Simulation summary

Q: What does r²SCAN give for anticotunnite lithium oxide (010) (4.6 Å thick layer)?
A: The E$_{vac}$ − E$_{CBM}$ is 1.09 eV.

Q: What does r²SCAN give for a (110) thin film of YPd$_2$Sn intermetallic (thickness of about 7 Å, with substitution of the outermost Pd by Au)?
A: The WF is 3.90 eV.

Task: estimate the HSE06 result for a substitutional lanthanum impurity at the calcium site in tetragonal calcium disilicide (space group I4$_1$/amd) (on 1 of 10 sublattice sites).
Answer: density of states N(E) averaged over approximately E$_F$ ± 0.4 eV 0.228 states/eV per atom

Task: estimate the r2SCAN+D4 result for a 2D slab of monoclinic ordered In$_{0.75}$Ga$_{0.25}$Se$_{0.75}$S$_{0.25}$ (space group Pm) (1 monolayer).
Answer: formation energy -0.64 eV/atom

Q: What does vdW-DF-C09 give for a 2D slab of tetragonal PH$_4$I (space group P4/nmm) (1 monolayer)?
A: The formation energy is -0.07 eV/atom.

Task: estimate the HISS result for rhombohedral cesium lithium bismuth bromide CsLi$_2$BiBr$_6$ (11$\bar{2}$0) (space group R$\bar{3}$) (3.5 Å thick layer).
Answer: calculated minimum direct band gap 2.250 eV

Q: What does r2SCAN+D3(BJ) give for a neutral tin vacancy defect in a sheet of lithium tin bromide LiSnBr$_3$ (20 atoms per supercell) (remark: doubtful)?
A: The E$_{vac}$ − E$_{CBM}$ is 5.12 eV.

Task: estimate the PBEsol result for the (010) facet of monoclinic Co$_4$PdNi$_3$ intermetallic (space group C2/m) (3.8 Å thick layer).
Answer: net magnetization 1.26 Bohr magnetons per atom

Task: estimate the PBEsol result for a neutral nitrogen vacancy defect (site 2 of 3) in orthorhombic magnesium titanium nitride MgTi$_4$N$_5$ (space group Immm) (pure-element reservoirs, 50-atom supercell).
Answer: formation energy 2.96 eV

Q: What does HSE06 give for monoclinic ordered Cd$_{0.6}$Hg$_{0.4}$S$_{0.6}$Se$_{0.4}$ (100) (space group C2) (18.8 Å thick layer)?
A: The calculated minimum direct band gap is 1.589 eV.

Q: What does HISS give for a 2D slab of ordered Sb$_2$S$_{0.5}$Te$_{2.5}$?
A: The calculated largest gap near E$_F$ is 0.982 eV and the calculated E$_{gap}$ (HOMO-LUMO) is 0.982 eV.

Task: estimate the r²SCAN result for monoclinic strontium ruthenium lead oxide SrRuPb$_2$O$_6$ (001) (space group P2$_1$/c) (12.4 Å thick layer).
Answer: density of states N(E) averaged over approximately E$_F$ ± 0.2 eV 0.233 states/eV per atom, near-E$_F$ spin polarization 72.17 % and max. atomic spin moment m$_s$ 1.752 μ_B

Q: What does HSE06 give for the (010) surface of Ti5FeN6 (space group C2/m) (4.5 Å film) (remark: not the ground state; doubtful: it includes the strain energy of another functional's geometry)?
A: The surface energy per unit area is 3.33 J/m².

Task: estimate the r2SCAN+SOC result for the (010) surface of ZrTi3N2 (space group Amm2) (6.9 Å film).
Answer: WF 3.60 eV

Q: What does PBEsol give for a neutral interstitial carbon atom in rhombohedral titanium vanadium oxide TiV$_3$O$_6$ (space group R3m) (30 atoms per supercell) (remark: doubtful)?
A: The density of states N(E) averaged over approximately E$_F$ ± 0.4 eV is 0.412 states/eV per atom, the near-E$_F$ spin polarization is -31.67 %, the net μ$_{spin}$ per cell is 0.508 μ_B and the max. atomic spin moment m$_s$ is 1.155 μ_B.

Q: What does MACE-MPA-0 (machine-learned potential) give for Ni substituting for Cu (site 1 of 2) in Zr2PtPdCu2In2 (space group P-4m2) (1 in 8)?
A: The substitution energy is -0.16 eV.

Task: estimate the PBEsol result for cubic TiMnFeAl intermetallic (space group F$\bar{4}$3m).
Answer: min. optical phonon freq. at Γ (imag. as negative) 230.2 1/cm

Task: estimate the MACE-MPA-0 (machine-learned potential) result for neutral chlorine on the tellurium site in a sheet of RhTeCl (pure-element reservoirs, 36-atom supercell).
Answer: formation energy 0.65 eV

Task: estimate the PBEsol+DMFT result for tetragonal Fe$_5$Pt$_2$Pd$_2$Ni intermetallic (space group P4mm).
Answer: calculated band gap E$_g$ 0.00 eV

Q: What does r²SCAN give for the (10-10) surface of CaCuSn (space group P-62m) (19.1 Å film)?
A: The average nearest-neighbor distance is 2.825 Å, the distance between the top and bottom atomic planes of the slab is 17.92 Å and the shortest interatomic distance is 2.681 Å.

Q: What does r2SCAN+rVV10 give for a substitutional aluminum impurity at the indium site in cubic Ag$_7$In intermetallic (space group Fm$\bar{3}$m) (on 1 of 4 sublattice sites)?
A: The density of states N(E) averaged over approximately E$_F$ ± 0.4 eV is 0.231 states/eV per atom.

Task: estimate the r²SCAN result for monoclinic K$_2$TeBr$_4$I$_2$ (001) (space group C2/m) (12.9 Å thick layer).
Answer: ionisation energy 6.17 eV

Q: What does rev-vdW-DF2 give for orthorhombic tantalum rhodium phosphide TaRhP (010) (space group Pnma) (7.5 Å thick layer) (remark: doubtful: it includes the strain energy of another functional's geometry)?
A: The surface energy per unit area is 2.43 J/m².

Q: What does r²SCAN give for a substitutional indium impurity at the magnesium site in rhombohedral MgY$_3$Zn$_4$ intermetallic (space group R$\bar{3}$m) (on 1 of 4 sublattice sites)?
A: The density of states N(E) averaged over approximately E$_F$ ± 0.4 eV is 0.545 states/eV per atom.

Q: What does HSE06 give for a neutral interstitial hydrogen atom in hexagonal Zr$_6$RhAl$_2$ intermetallic (space group P$\bar{6}$2m) (27 atoms per supercell)?
A: The density of states N(E) averaged over approximately E$_F$ ± 0.4 eV is 0.730 states/eV per atom.

Q: What does r2SCAN+D3(BJ) give for Ba6Ru2N6O (space group R-3)?
A: The net magnetization is 0.15 Bohr magnetons per atom.

Q: What does r²SCAN give for a substitutional tin impurity at the aluminum site in beta-aluminum titanate (on 1 of 12 sublattice sites)?
A: The lattice parameter a is 3.621 Å, the b-axis lattice constant is 9.450 Å, the c-axis length is 9.732 Å, the average bond length at the dopant site (6 nearest neighbors) is 2.036 Å and the change in cell volume per atom is 2.547 %.

Q: What does HSE06 give for a substitutional niobium impurity at the hafnium site (14-fold site) in trigonal hafnium cobalt phosphide Hf$_6$CoP$_2$ (space group P31m) (on 1 of 18 sublattice sites)?
A: The substitution energy is 0.04 eV.

Task: estimate the PBEsol result for a neutral aluminum vacancy defect in cubic TiFe$_2$Al intermetallic (space group Fm$\bar{3}$m) (32 atoms per supercell).
Answer: average nearest-neighbor outward relaxation at the defect site -0.144 Å and max. displacement of host atoms 0.144 Å

Q: What does r²SCAN give for the (001) surface of MgV2O6 (space group C2/c) (10.8 Å film)?
A: The E$_{vac}$ − E$_{CBM}$ is 5.48 eV.

Task: estimate the r²SCAN result for hexagonal strontium nickel copper silicide SrNiCuSi (11$\bar{2}$0) (space group P$\bar{6}$m2) (4.0 Å thick layer).
Answer: calculated band gap E$_g$ 0.00 eV

Q: What does r2SCAN+D3(BJ) give for a substitutional lead impurity at the tin site in trigonal Sn$_2$TaS$_4$Se$_2$ (space group P$\bar{3}$m1) (on 1 of 8 sublattice sites)?
A: The substitution energy is 1.32 eV.